{"formula": "BLaPt3", "sg": "P4mm", "case": "substitutional gold on the platinum site (AuPt) (9-fold site), 16.7% Au substitution", "xc": "HSEsol", "DOS near EF (about ±0.4 eV) [states/eV per atom]": 0.324}
{"formula": "(100) AsGaIn2P2 surface", "sg": "I-4m2", "case": "thickness t = 4.1 Å", "xc": "PBEsol", "electron affinity (EA) [eV]": 3.9}
{"formula": "Sr2PbSnO6", "sg": "P21/c", "case": "neutral Sn vacancy, 40-atom cell", "xc": "AM05", "remark": "doubtful: the moment doesn't fit the electron count, so bands are partly filled on this k-mesh", "net spin magnetisation per cell [Bohr magnetons]": 1.724, "maximum site-projected spin moment [Bohr magnetons]": 0.203}
{"formula": "(100) Al2SrTe4 surface", "sg": "P4/nbm", "case": "thickness t = 12.3 Å", "xc": "PBEsol", "ionization energy [eV]": 5.5}
{"formula": "Ni3Sr", "sg": "R-3m", "xc": "SOGGA11", "remark": "doubtful: it includes the strain energy of another functional's geometry", "heat of formation [eV per atom]": 0.1}
{"formula": "stannite copper zinc germanium sulfide", "case": "substitutional platinum on the germanium site (PtGe), sublattice concentration 1/4", "xc": "PBEsol", "energy of substitution [eV]": 1.7}
{"formula": "HgAl2SeTe3", "sg": "P1", "case": "neutral Te vacancy (site 1 of 3), 35-atom cell", "xc": "HSE06", "average nearest-neighbor outward relaxation at the defect site [Å]": -0.388, "displacement d_max of the most displaced host atom [Å]": 1.664}
{"formula": "(100) CsF7HI surface", "sg": "P-1", "case": "thickness t = 10.2 Å", "xc": "GAM", "calculated direct band gap [eV]": 4.669}
{"formula": "Ge2Si4V3", "sg": "C2", "xc": "PBEsol", "heat of formation [eV per atom]": -0.5}
{"formula": "BaBi2Zn2", "sg": "I4/mmm", "xc": "r2SCAN+D4", "DOS near EF (about ±0.4 eV) [states/eV per atom]": 0.251}
{"formula": "Ir2Cu3Al5", "sg": "C2/m", "case": "Ag substituting for Cu (10-fold site), 1 in 12", "xc": "r²SCAN", "energy of substitution [eV]": 0.7}
{"formula": "(001) C4Hf5N surface", "sg": "I4/m", "case": "thickness t = 6.9 Å", "xc": "HSE06", "remark": "doubtful: it includes the strain energy of another functional's geometry", "specific surface energy [J m⁻²]": 1.9}